Calculated properties

crystal & symmetry & system & theory & remark & heat of formation [eV per atom] \\
\hline
orthorhombic SnSb & Pmna & - & N12 & - & 0.01 \\
MnBi2S4 & C2/m & spins ferromagnetic & DFT-PBEsol & - & -0.44 \\
tetragonal Sr2IrO4 & I4/mmm & - & BLYP & doubtful: it includes the strain energy of another functional's geometry & -2.06 \\
rhombohedral MgCd2Hg2Se5 & R3m & - & DFT-PBEsol & - & -0.54 \\